{"compound": "NiSi (nickel monosilicide)", "space_group": "Pnma, orthorhombic", "system": "substitutional niobium on the nickel site (NbNi)", "method": "r²SCAN", "remark": "not checked against measurements", "ΔE_f relative to the most stable Nb site (Ni-rich limit set by E_f = 0 for a native defect) [eV]": 1.35, "ΔE_f relative to the most stable Nb site (Si-rich limit set by E_f = 0 for a native defect) [eV]": 0.00, "ΔE_f relative to the most stable Nb site (midpoint chemical potentials) [eV]": 0.00}
{"compound": "CoSi (cobalt monosilicide)", "space_group": "P213, cubic", "system": "substitutional niobium on the cobalt site (NbCo)", "method": "GGA-PBEsol", "remark": "not checked against measurements; it's magnetic in only some functionals", "ΔE_f relative to the most stable Nb site (Co-rich limit set by E_f = 0 for a native defect) [eV]": 3.41, "ΔE_f relative to the most stable Nb site (Si-rich limit set by E_f = 0 for a native defect) [eV]": 0.00, "ΔE_f relative to the most stable Nb site (midpoint chemical potentials) [eV]": 1.38}
{"compound": "MoSi2 (moly disilicide)", "space_group": "I4/mmm, tetragonal", "system": "substitutional niobium on the molybdenum site (NbMo)", "method": "GGA-PBEsol", "remark": "not checked against measurements", "ΔE_f relative to the most stable Nb site (Mo-rich limit set by E_f = 0 for a native defect) [eV]": 1.20, "ΔE_f relative to the most stable Nb site (Si-rich limit set by E_f = 0 for a native defect) [eV]": 0.00, "ΔE_f relative to the most stable Nb site (midpoint chemical potentials) [eV]": 0.00}